Compound  Symmetry  Method  Result
Li5InP  P4/mmm  PET-OMat-S (machine-learned potential)  elastic stiffness constant C44 15.89 GPa; Poisson's ratio νH in the Hill approximation 0.263; longitudinal sound speed in the polycrystalline material 4.303 km/s; aggregate shear-wave velocity VS 2.441 km/s; Debye temperature ΘD from the average sound velocity 309.5 K
HfWN2  P-6  PET-MAD-S 1.6 (machine-learned potential)  elastic stiffness constant C44 182.5 GPa; Poisson's ratio νH in the Hill approximation 0.262; longitudinal sound speed in the polycrystalline material 5.943 km/s; aggregate shear-wave velocity VS 3.374 km/s; Debye temperature ΘD from the average sound velocity 494.0 K
Al4Se3S  P3m1  SevenNet-l3i5+D3(BJ) (machine-learned potential)  elastic stiffness constant C44 5.19 GPa
Ga2PAs  R3m  GFN1-xTB (tight binding)  elastic stiffness constant C44 29.91 GPa; Poisson's ratio νH in the Hill approximation 0.272; Vickers hardness (empirical model) 5.081 GPa; longitudinal sound speed in the polycrystalline material 4.944 km/s; aggregate shear-wave velocity VS 2.769 km/s; Debye temperature ΘD from the average sound velocity 321.7 K